Computed values

CdHg2Zn2S5 (R3m)
functional: DFT (r2SCAN)
enthalpy of formation: -0.6 eV per atom

LaYFe2CGe2 (Cm), (010) surface, 8.0 Å film
functional: hybrid DFT (HSE06)
theoretical band gap Eg: 0.0 eV

rhombohedral titanium zirconium molybdenum carbide (Ti2ZrMoC4) (R3m, #160), Lu substitutional on Zr (Lu_Zr), sublattice concentration 1/4
functional: hybrid DFT (HSE06)
mean density of states in a window of roughly ±0.4 eV centred on EF: 0.173 states/eV per atom

Ba2Au2SnAs (P-6m2), neutral Au vacancy (next to 3 As), 24-atom cell, from the pure elements
functional: SevenNet-l3i5 (machine-learned potential)
defect formation enthalpy ΔHf: 0.8 eV

Sr2AuN (R-3m)
functional: DFT (PBEsol)
G_Hill: 25.21 GPa
VRH Young's modulus: 64.47 GPa
c11: 79.35 GPa
c12: 28.84 GPa
c13: 32.95 GPa

NaCl-type barium monoxide, H substitutional on O (H_O), sublattice concentration 1/16
functional: DFT (r2SCAN)
remark: doubtful
total spin moment ms of the cell: 0.000 μ_B
maximum local spin moment: 0.000 μ_B

rhombohedral cesium potassium mercury antimonide (Cs2K2HgSb2) (R-3m, #166)
functional: hybrid DFT (HSE06)
enthalpy of formation: -0.5 eV per atom

monoclinic Cd5SSe4 (C2/m, #12)
functional: rMS-RPBEl
theoretical band gap Eg: 0.0 eV